DFT results

rhombohedral Sb (space group R-3m), +1.5% uniaxial strain along [11-20] by DFT-PBE → strain energy per atom 1.377 meV/atom, uniaxial stress (tension positive) 0.907 GPa
Cu2InAlO4 (space group P-3m1), +1.6% biaxial strain in the (0001) plane by DFT-PBEsol → strain energy per atom 3.780 meV/atom, mean biaxial stress (tension positive) 3.450 GPa
stannite Cu2ZnGeTe4, +0.5% isotropic strain within the (001) plane by DFT-r2SCAN → strain energy per atom 0.256 meV/atom, mean biaxial stress (tension positive) 0.325 GPa
InSc3O6 (space group No. 146), (0001) plane strained biaxially by +2%, remaining dimensions unchanged by PET-OMAD-S+D3(BJ) (machine-learned potential) → strain energy per atom 13.08 meV/atom, mean biaxial stress (tension positive) 8.668 GPa
GeSi2N4 (space group Cc), +0.5% uniaxial strain along [010] by DFT-PBE → strain energy per atom 0.255 meV/atom, uniaxial stress (tension positive) 1.718 GPa
beta-Si3N4 (space group No. 176), ε = +2% along [1-100], all other strain components zero by DFT-PBE (remark: doubtful) → strain energy per atom 5.139 meV/atom
Fe6PdNi (space group P4/mmm), -4.5% biaxial strain in the (001) plane by PET-OMat-S (machine-learned potential) → strain energy per atom 4.590 meV/atom, mean biaxial stress (tension positive) -1.018 GPa
GeSi2O6 (space group No. 21), +0.5% axial strain in the [100] direction by rigid-ion Morse (force field) → strain energy per atom 0.137 meV/atom, uniaxial stress (tension positive) 0.594 GPa
Ca5ZnO6 (space group No. 187), -1.5% isotropic strain within the (0001) plane by rigid-ion Morse (force field) → strain energy per atom 4.959 meV/atom, mean biaxial stress (tension positive) -3.466 GPa
ordered In0.5Ga0.25Al0.25P (space group No. 115), +1% isotropic strain within the (001) plane by GFN1-xTB (tight binding) → strain energy per atom 1.313 meV/atom, mean biaxial stress (tension positive) 0.871 GPa
Mg2CdPI2Cl (space group No. 123), ε = +2% along [001], all other strain components zero by PET-OMAD-S (machine-learned potential) → strain energy per atom 3.064 meV/atom, uniaxial stress (tension positive) 1.788 GPa
stannite-type Cu2MnSnS4, (001) plane strained biaxially by +2.25%, remaining dimensions unchanged by PET-OMat-S (machine-learned potential) → strain energy per atom 9.023 meV/atom, mean biaxial stress (tension positive) 2.961 GPa
SnGe2Te3 (space group No. 164), -2% isotropic strain within the (0001) plane by PET-OMat-S (machine-learned potential) → strain energy per atom 4.318 meV/atom, mean biaxial stress (tension positive) -1.189 GPa
Co3Ni2Si10 (space group No. 12), -2% axial strain in the [001] direction by GFN1-xTB (tight binding) → strain energy per atom 2.603 meV/atom, uniaxial stress (tension positive) -2.939 GPa
Mg2ZnO3 (space group No. 164), +1.2% isotropic strain within the (0001) plane by DFT-PBEsol → strain energy per atom 3.067 meV/atom, mean biaxial stress (tension positive) 4.218 GPa
VCr3B3C (space group Amm2), +1.6% biaxial strain in the (001) plane, other dimensions held by MACE-MPA-0 (machine-learned potential) → strain energy per atom 9.977 meV/atom, mean biaxial stress (tension positive) 11.77 GPa
Nowotny–Juza LiMgAs, +0.75% axial strain in the [001] direction by MS2 → strain energy per atom 0.277 meV/atom, uniaxial stress (tension positive) 0.681 GPa
SrY2Si2 (space group No. 99), ε = +2% along [001], all other strain components zero by DFT-PBE → strain energy per atom 1.172 meV/atom, uniaxial stress (tension positive) 0.652 GPa
HfSnO4 (space group Cmmm), +2% uniaxial strain along [100] by rev-vdW-DF2 → strain energy per atom 4.750 meV/atom, uniaxial stress (tension positive) 5.953 GPa
ordered WTe1.5S0.5, isolated sheet, in-plane strain: +1.5%, biaxial by PET-OMat-S (machine-learned potential) → strain energy per atom 5.381 meV/atom, average in-plane stress σ_2D (+ tensile, − compressive) 1.627 N/m
W3MoO12 (space group P4), -1% uniaxial strain along [001] by DFT-PBE → strain energy per atom 0.640 meV/atom, uniaxial stress (tension positive) -1.255 GPa
MoSn2 (space group No. 180), -0.8% isotropic strain within the (0001) plane by SevenNet-l3i5 (machine-learned potential) (remark: doubtful: it relaxed to a cell whose proportions differ from the given one's by over 8%) → strain energy per atom 0.538 meV/atom, mean biaxial stress (tension positive) -0.567 GPa
trigonal Te (space group P3221), -1.6% uniaxial strain along [1-100] by DFT-PBEsol → strain energy per atom 0.878 meV/atom, uniaxial stress (tension positive) -0.529 GPa
GeSi5N8 (space group Pm), -1.2% biaxial strain in the (001) plane by MACE-MPA-0+D3(BJ) (machine-learned potential) → strain energy per atom 4.403 meV/atom, mean biaxial stress (tension positive) -5.564 GPa